With transition-state theory on HSE06-D3(BJ)//r2SCAN+rVV10 (no better than guessing on published processes), we obtain for the initial uptake of SiCl4 with no inhibitor on Si(100)-(2×1), with one H on each dimer atom versus amorphous SiO2 with 4.1 OH per nm² (precursor at 10 Pa) (remark: r2SCAN+rVV10 missed its lab check on sticking probabilities; first steps on ideal surfaces, not a film's selectivity; one patch of a glass that a learned potential made; the limits are for a further step that takes 1 s or no time; the reference surface relaxed to a lower form; the slab has a lower form; this approach missed its lab check on selectivity; uptake on H-terminated Si may be too high) a lower bound on log10 of the ratio of the uptake rate on H-terminated Si to that on SiO2 at 400 °C of -6.7, a lower bound on log10 of the ratio of the uptake rate on H-terminated Si to that on SiO2 at 500 °C of -5.7, a lower bound on log10 of the ratio of the uptake rate on H-terminated Si to that on SiO2 at 600 °C of -4.9, a log₁₀ of the H-terminated Si to SiO2 uptake-rate ratio at 400 °C (upper limit) of -3.9, a log₁₀ of the H-terminated Si to SiO2 uptake-rate ratio at 500 °C (upper limit) of -3.3 and a log₁₀ of the H-terminated Si to SiO2 uptake-rate ratio at 600 °C (upper limit) of -2.8.